Computed values

CdHgS<sub>2</sub> (space group R3m), P = 3 GPa | DFT-r2SCAN | cell volume per atom: 25 A^3/atom
Mg2Sb2S4BrCl (space group Cm) | DFT-r2SCAN | lattice parameter a: 12.66 Å | b-axis length: 3.810 Å | c lattice constant: 9.682 Å | ρ<sub>calc</sub>: 3.810 g/cm³ | mean NN distance: 2.519 Å | lattice angle β of the conventional cell: 90.94 degrees
In<sub>2</sub>Ga<sub>3</sub>P<sub>3</sub>Te<sub>3</sub> (space group Pmm2) | SCAN+rVV10 | DOS near E<sub>F</sub> (about ±0.4 eV): 0.067 states/eV per atom
ScIrCoGa (space group F-43m) | DFT-PBEsol (remark: without LO-TO splitting) | highest-frequency Γ mode without LO–TO splitting: 288 cm-1
Pd3In2 (space group P-3m1) | r2SCAN+SOC | cell volume per atom: 19 A^3/atom
SbInO<sub>3</sub> (space group Pnma) | DFT-PBEsol | electron band mass: 0.63 m0
Sb<sub>2</sub>Se<sub>3</sub>S (space group Cm) | r2SCAN+D3(BJ) | electron band mass: 0.27 m0
Y<sub>2</sub>Ru<sub>2</sub>Zn (space group Immm), [010]–[100] shear strain: +1.2% | r2SCAN+rVV10 | DOS near E<sub>F</sub> (about ±0.2 eV): 0.804 states/eV per atom | E<sub>strain</sub>: 0.385 meV/atom | shear stress τ: 0.532 GPa